[r2SCAN-D4//ωB97X-D3(BJ)] gas-phase reaction Ru(C2H5)Cp(CO)2 + Si(NH2)(OSiH3)3 → Ru(NHSi(OSiH3)3)Cp(CO)2 + C2H6, second reactant: a molecular model of an amino group on oxide; surface modeled: silicon oxynitride (remark: not checked against measurements): ΔrH(298 K) = -2.0 kJ mol⁻¹
[r2SCAN molecular dynamics] monolayer of WS2, one impact of a neutral 25 eV Ar atom, incident along the normal, on a line that passes 1.08 Å from S at the top and 1.12 Å from W 1.6 Å below the top, slab at 0 K, depths below the host's highest atom, negative above it (remark: one trajectory, not a mean): instantaneous separation r between the projectile and its nearest neighbour at 67.4 fs = 2.35 Å, instantaneous separation r between the projectile and its nearest neighbour at 85.5 fs = 2.37 Å, instantaneous separation r between the projectile and its nearest neighbour at 100.3 fs = 2.55 Å, instantaneous separation r between the projectile and its nearest neighbour at 127 fs = 3.28 Å, instantaneous separation r between the projectile and its nearest neighbour at 140 fs = 3.75 Å